Relaxed structures from a DFT study of SiH4 adsorbed on Si-terminated tetragonal MoSi2(112) precovered with 8.1 Cl per nm²

They can include metastable forms and reference structures, such as a clean host or a free molecule. Learned potentials proposed many of the starting structures, and made any amorphous part.

A slab (Cl10H4Mo24Si61), relaxed in rev-vdW-DF2 with the first 48 atoms held:
99
Lattice="12.8556 0 0 -3.222 9.6417 0 0 0 27.5" pbc="T T F"
Si 3.178 3.18 6
Si 9.606 3.18 6
Si -0.039 6.394 6
Si 6.389 6.394 6
Si 3.172 9.608 6
Si 9.6 9.608 6
Si 5.609 2.397 6.673
Si 12.036 2.397 6.673
Si 2.392 5.611 6.673
Si 8.82 5.611 6.673
Si -0.825 8.825 6.673
Si 5.603 8.825 6.673
Mo 1.581 1.583 7.321
Mo 8.009 1.583 7.321
Mo 4.793 4.797 7.321
Mo 11.22 4.797 7.321
Mo 1.576 8.011 7.321
Mo 8.004 8.011 7.321
Si 3.982 0.769 7.968
Si 10.41 0.769 7.968
Si 0.765 3.983 7.968
Si 7.193 3.983 7.968
Si 3.977 7.197 7.968
Si 10.404 7.197 7.968
Si 3.196 3.199 8.641
Si 9.624 3.199 8.641
Si -0.02 6.413 8.641
Si 6.407 6.413 8.641
Si 3.191 9.627 8.641
Si 9.619 9.627 8.641
Mo 5.597 2.385 9.289
Mo 12.024 2.385 9.289
Mo 2.38 5.599 9.289
Mo 8.808 5.599 9.289
Mo -0.836 8.813 9.289
Mo 5.591 8.813 9.289
Si 1.57 1.571 9.937
Si 7.997 1.571 9.937
Si 4.781 4.785 9.937
Si 11.209 4.785 9.937
Si 1.564 7.999 9.937
Si 7.992 7.999 9.937
Si 4 0.787 10.609
Si 10.428 0.787 10.609
Si 0.784 4.001 10.609
Si 7.212 4.001 10.609
Si 3.995 7.215 10.609
Si 10.423 7.215 10.609
Mo 3.197 3.193 11.237
Mo 9.602 3.195 11.23
Mo 3.183 9.618 11.222
Mo -0.025 6.404 11.268
Mo 6.406 6.39 11.281
Mo 9.607 9.612 11.272
Si 5.615 2.369 11.88
Si 2.41 5.603 11.865
Si 8.756 5.658 11.889
Si -0.822 8.824 11.872
Si 5.581 8.831 11.894
Si 12.003 2.379 12.037
Si 8.021 1.61 12.532
Si -1.456 4.741 12.566
Si 1.608 1.611 12.664
Si 4.797 4.77 12.7
Si 1.629 8.052 12.678
Si 8.035 8.024 12.771
Mo 4.013 0.785 13.125
Mo 3.989 7.218 13.107
Mo 10.369 0.798 13.196
Mo 7.227 3.927 13.221
Mo 0.886 4.04 13.177
Mo -2.386 7.233 13.187
Si 3.232 3.106 13.798
Si 0.087 6.402 13.842
Si 6.277 6.677 13.824
Si -3.073 9.554 13.789
Si 9.576 4.841 13.973
Si 2.975 9.337 14.372
Si 5.754 2.192 14.457
Si 9.166 2.599 14.51
Si 2.701 5.512 14.476
Si -0.539 8.718 14.481
Si 5.474 8.999 14.535
Si 11.768 1.36 15.141
Cl 0.021 3.214 15.435
Cl 6.741 5.266 15.389
Cl 9.803 6.389 15.543
Cl 2.394 8.736 16.315
Cl 5.409 2.474 16.503
Cl 2.852 5.26 16.546
Cl -0.961 8.957 16.516
Cl 8.887 2.594 16.59
H -0.195 5.93 16.628
Cl 5.722 8.57 16.573
Cl 11.818 0.718 17.091
Si -0.278 5.851 18.121
H -1.678 6.152 18.536
H 0.085 4.471 18.552
H 0.659 6.841 18.72

A slab (Cl10H4Mo24Si61), relaxed in rev-vdW-DF2 with the first 48 atoms held:
99
Lattice="12.8556 0 0 -3.222 9.6417 0 0 0 27.5" pbc="T T F"
Si 3.178 3.18 6
Si 9.606 3.18 6
Si -0.039 6.394 6
Si 6.389 6.394 6
Si 3.172 9.608 6
Si 9.6 9.608 6
Si 5.609 2.397 6.673
Si 12.036 2.397 6.673
Si 2.392 5.611 6.673
Si 8.82 5.611 6.673
Si -0.825 8.825 6.673
Si 5.603 8.825 6.673
Mo 1.581 1.583 7.321
Mo 8.009 1.583 7.321
Mo 4.793 4.797 7.321
Mo 11.22 4.797 7.321
Mo 1.576 8.011 7.321
Mo 8.004 8.011 7.321
Si 3.982 0.769 7.968
Si 10.41 0.769 7.968
Si 0.765 3.983 7.968
Si 7.193 3.983 7.968
Si 3.977 7.197 7.968
Si 10.404 7.197 7.968
Si 3.196 3.199 8.641
Si 9.624 3.199 8.641
Si -0.02 6.413 8.641
Si 6.407 6.413 8.641
Si 3.191 9.627 8.641
Si 9.619 9.627 8.641
Mo 5.597 2.385 9.289
Mo 12.024 2.385 9.289
Mo 2.38 5.599 9.289
Mo 8.808 5.599 9.289
Mo -0.836 8.813 9.289
Mo 5.591 8.813 9.289
Si 1.57 1.571 9.937
Si 7.997 1.571 9.937
Si 4.781 4.785 9.937
Si 11.209 4.785 9.937
Si 1.564 7.999 9.937
Si 7.992 7.999 9.937
Si 4 0.787 10.609
Si 10.428 0.787 10.609
Si 0.784 4.001 10.609
Si 7.212 4.001 10.609
Si 3.995 7.215 10.609
Si 10.423 7.215 10.609
Mo 3.197 3.193 11.237
Mo 9.602 3.195 11.23
Mo 3.183 9.618 11.222
Mo -0.025 6.404 11.268
Mo 6.406 6.39 11.281
Mo 9.607 9.612 11.272
Si 5.615 2.369 11.881
Si 2.41 5.604 11.866
Si 8.756 5.658 11.889
Si -0.822 8.824 11.873
Si 5.581 8.831 11.894
Si 12.003 2.379 12.037
Si 8.021 1.61 12.533
Si -1.457 4.741 12.566
Si 1.608 1.611 12.664
Si 4.797 4.77 12.699
Si 1.629 8.052 12.677
Si 8.036 8.024 12.771
Mo 4.013 0.785 13.125
Mo 3.989 7.218 13.107
Mo 10.37 0.798 13.196
Mo 7.227 3.927 13.221
Mo 0.886 4.041 13.177
Mo -2.386 7.233 13.186
Si 3.231 3.105 13.798
Si 0.086 6.401 13.841
Si 6.278 6.678 13.823
Si -3.073 9.553 13.789
Si 9.576 4.841 13.973
Si 2.975 9.336 14.373
Si 5.755 2.19 14.457
Si 9.168 2.599 14.51
Si 2.707 5.508 14.476
Si -0.537 8.715 14.481
Si 5.475 8.999 14.535
Si 11.767 1.361 15.142
Cl 0.02 3.215 15.436
Cl 6.742 5.266 15.388
Cl 9.807 6.387 15.544
Cl 2.395 8.737 16.316
Cl 5.41 2.474 16.502
Cl 2.857 5.26 16.546
Cl -0.96 8.95 16.516
Cl 8.886 2.593 16.589
Cl 5.723 8.57 16.573
H -0.197 5.914 16.657
Cl 11.819 0.718 17.092
Si -0.283 5.847 18.149
H 0.07 4.468 18.59
H -1.681 6.162 18.561
H 0.66 6.833 18.742

A slab (Cl10H4Mo24Si61), relaxed in rev-vdW-DF2 with the first 48 atoms held:
99
Lattice="12.8556 0 0 -3.222 9.6417 0 0 0 27.5" pbc="T T F"
Si 3.178 3.18 6
Si 9.606 3.18 6
Si -0.039 6.394 6
Si 6.389 6.394 6
Si 3.172 9.608 6
Si 9.6 9.608 6
Si 5.609 2.397 6.673
Si 12.036 2.397 6.673
Si 2.392 5.611 6.673
Si 8.82 5.611 6.673
Si -0.825 8.825 6.673
Si 5.603 8.825 6.673
Mo 1.581 1.583 7.321
Mo 8.009 1.583 7.321
Mo 4.793 4.797 7.321
Mo 11.22 4.797 7.321
Mo 1.576 8.011 7.321
Mo 8.004 8.011 7.321
Si 3.982 0.769 7.968
Si 10.41 0.769 7.968
Si 0.765 3.983 7.968
Si 7.193 3.983 7.968
Si 3.977 7.197 7.968
Si 10.404 7.197 7.968
Si 3.196 3.199 8.641
Si 9.624 3.199 8.641
Si -0.02 6.413 8.641
Si 6.407 6.413 8.641
Si 3.191 9.627 8.641
Si 9.619 9.627 8.641
Mo 5.597 2.385 9.289
Mo 12.024 2.385 9.289
Mo 2.38 5.599 9.289
Mo 8.808 5.599 9.289
Mo -0.836 8.813 9.289
Mo 5.591 8.813 9.289
Si 1.57 1.571 9.937
Si 7.997 1.571 9.937
Si 4.781 4.785 9.937
Si 11.209 4.785 9.937
Si 1.564 7.999 9.937
Si 7.992 7.999 9.937
Si 4 0.787 10.609
Si 10.428 0.787 10.609
Si 0.784 4.001 10.609
Si 7.212 4.001 10.609
Si 3.995 7.215 10.609
Si 10.423 7.215 10.609
Mo 3.197 3.194 11.243
Mo 9.601 3.194 11.227
Mo 3.183 9.618 11.225
Mo -0.026 6.404 11.258
Mo 6.406 6.39 11.281
Mo 9.609 9.611 11.277
Si 5.613 2.37 11.881
Si 2.413 5.603 11.864
Si 8.756 5.659 11.891
Si -0.822 8.825 11.876
Si 5.581 8.831 11.893
Si 12.003 2.376 12.034
Si 8.019 1.611 12.536
Si -1.462 4.739 12.549
Si 1.607 1.614 12.671
Si 4.795 4.772 12.706
Si 1.63 8.057 12.683
Si 8.041 8.025 12.778
Mo 4.013 0.787 13.133
Mo 3.985 7.218 13.11
Mo 10.372 0.797 13.193
Mo 7.228 3.932 13.217
Mo 0.877 4.043 13.172
Mo -2.382 7.227 13.187
Si 3.221 3.116 13.812
Si 0.085 6.403 13.808
Si 6.276 6.679 13.819
Si -3.062 9.554 13.8
Si 9.583 4.83 13.968
Si 2.992 9.363 14.367
Si 5.74 2.22 14.455
Si 9.165 2.592 14.506
Si 2.64 5.552 14.48
Si -0.519 8.694 14.494
Si 5.482 8.999 14.534
Si 11.769 1.374 15.135
Cl -0.052 3.273 15.431
Cl 6.769 5.284 15.383
Cl 9.868 6.336 15.559
Cl 2.433 8.812 16.327
Cl 5.422 2.527 16.5
Cl -0.899 8.731 16.545
Cl 8.882 2.575 16.584
Cl 2.657 5.381 16.559
Cl 5.745 8.565 16.569
Cl 11.842 0.721 17.084
H 2.284 2.15 17.134
Si 2.142 2.388 18.597
H 0.945 3.243 18.845
H 3.361 3.075 19.11
H 1.972 1.082 19.296
